Calculated properties

* Cd1 Pb4 S1 Se1 Te3 (space group No. 8): PET-OMat-S (machine-learned potential) bulk modulus B_0 34 GPa
* Bi2 K1 Mg2 Rb1 (space group No. 99): GGA-PBEsol bulk modulus B_0 20 GPa
* Cr3 Cs1 K2 Te6 (space group No. 12): r²SCAN bulk modulus B_0 35 GPa
* Co11Pb3Si2 (space group P4/mmm): DFT-LDA bulk modulus B_0 194 GPa